Simulation summary

Ni4AgSb [C2/m] was studied in PBEsol, where its Debye temperature (elastic) equals 306.4 K.
Within PBEsol, CaMg<sub>2</sub>PAs [P3m1, No. 156] is found to have a Debye temperature (elastic) of 435.8 K.
Within GFN1-xTB (tight binding), ordered GaP<sub>0.8</sub>Sb<sub>0.2</sub> [Cm, No. 8] is found to have a Debye temperature (elastic) of 334.5 K.
SrPbCl<sub>4</sub> [R-3m, No. 166] (periodic 1/1 multilayer) was studied in PBEsol, where its Debye temperature (elastic) equals 196.6 K.
Within PBEsol, CdGa<sub>4</sub>P<sub>4</sub>Se [R3m, No. 160] is found to have a Debye temperature (elastic) of 357.4 K.
Pb2CdS2Se [P3m1] was studied in PBEsol, where its Debye temperature (elastic) equals 209.9 K.
LiSb<sub>3</sub>O<sub>4</sub>I<sub>2</sub> [Amm2, No. 38] was studied in PBEsol, where its Debye temperature (elastic) equals 270.8 K.
Zn<sub>5</sub>Ga<sub>2</sub>S<sub>8</sub> [I-4m2, No. 119] was studied in PBEsol, where its Debye temperature (elastic) equals 349.1 K.